Crystal  Symmetry  System  Theory  Remark  Result  observed
Sn$_3$Ge$_4$Se$_7$  C2/m  -  HSEsol  doubtful: the step to a band edge, which was taken from another method's bands, may not hold here  computed band gap 0.0 eV  -
WP2  Cmc21  -  r2SCAN+rVV10  -  density of states within about 0.2 eV of the Fermi level 0.169 states/eV per atom  -
In$_6$ScBN$_8$  P$\bar{4}$2m  -  GGA-PBEsol  -  volume 14 Å³ per atom  -
TlMnHfF$_7$  Cmcm  -  r²SCAN  -  net moment 0.5 μB per atom  -
HfWTi$_3$C$_5$  R3m  -  r²SCAN  -  density of states within about 0.2 eV of the Fermi level 0.203 states/eV per atom  -
Ca$_2$SrP$_2$O$_8$  R$\bar{3}$m  +1.2% uniaxial strain along [0001]  GGA-PBEsol  -  volume 12 Å³ per atom  -
ScGaSb$_2$  R$\bar{3}$m  -  PET-MAD-S 1.6 (machine-learned potential)  -  energy of formation -0.4 eV per atom  -
gamma-TaNO  -  +1.6% uniaxial strain along [001], other dimensions held  GGA-PBEsol  -  energy relative to the unstrained cell 4.182 meV/atom; uniaxial stress, positive in tension 6.478 GPa  -
BaCaSb$_4$O$_{12}$  P$\bar{3}$1m  +1.6% biaxial strain in the (0001) plane  GGA-PBEsol  -  lattice constant a 5.390 Å; lattice constant c 10.64 Å; density 5.314 g/cm³; mean distance to the nearest neighbour 2.079 Å; shortest distance from Sb to its first shell of neighbours 2.012 Å; longest distance from Sb to its first shell of neighbours 2.028 Å  -
ZnAg$_3$  Cmmm  -  GGA-PBEsol  doubtful  density of states within about 0.2 eV of the Fermi level 0.281 states/eV per atom  -
IrCoNiPdSi$_8$  R3m  -  GGA-PBE  -  density 6.127 g/cm³; mean distance to the nearest neighbour 2.373 Å; lattice constant a 3.921 Å; lattice constant c 39.15 Å; mean distance from the Ir site to its 8 nearest neighbours 2.450 Å  -
MnCoNi$_6$  P4/mmm  +1.6% biaxial strain in the (001) plane  GGA-PBEsol  -  strain normal to the (001) plane -1.830 %  -
Si$_3$GeSn$_2$  Imm2  -  r²SCAN  -  computed band gap 0.4 eV  -
ZrWC2  P-6m2  +1.2% biaxial strain in the (0001) plane  GGA-PBEsol  -  strain normal to the (0001) plane -0.403 %  -
MgZn$_2$O$_3$  P3m1  +2.4% biaxial strain in the (0001) plane  PET-MAD-S 1.6 (machine-learned potential)  -  volume 12 Å³ per atom  -
TiO$_2$  Pnma  +3% biaxial strain in the (001) plane  PET-OMat-S (machine-learned potential)  -  energy relative to the unstrained cell 5.501 meV/atom; mean in-plane stress, positive in tension 2.087 GPa  -
BaSrZr2O6  Amm2  -  MACE-MPA-0 (machine-learned potential)  -  lowest optical phonon at the zone centre (negative if imaginary) -38.82 cm⁻¹  -
ordered In$_{0.5}$Ga$_{0.5}$Sb  P3m1  -  MACE-MPA-0+D3(BJ) (machine-learned potential)  -  shear modulus (Hill average) 21.41 GPa; Young's modulus (Hill average) 55.98 GPa; elastic constant C11 77.37 GPa; elastic constant C12 38.72 GPa; elastic constant C13 27.07 GPa; elastic constant C33 94.72 GPa  -
GeSi$_2$O$_6$  C2  +2.4% uniaxial strain along [100]  HSE  -  computed band gap 6.4 eV  -
WMoTe4  P-6m2  -  GLLB-SC  -  hole mass (harmonic mean over directions) 0.517 m_e  -
Zr$_3$Si$_3$N$_8$  R3  -  GGA-PBEsol  doubtful  mean distance from the Zr site to its 4 nearest neighbours 2.098 Å  -
ordered PtGe$_{0.5}$Si$_{0.5}$  Pmc2$_1$  -1% biaxial strain in the (001) plane  GGA-PBEsol  -  longest distance from Ge to its first shell of neighbours 2.944 Å; strain normal to the (001) plane 1.103 %  -
Al  Fm$\bar{3}$m  -  TPSS  -  elastic constant C44 39.21 GPa  C44 28 GPa (fcc, single crystal, 298 K)
RuAl  P$\bar{6}$m2  -  GGA-PBEsol  -  energy of formation -0.5 eV per atom  RuAl (Pm-3m): formation enthalpy -120 kJ/mol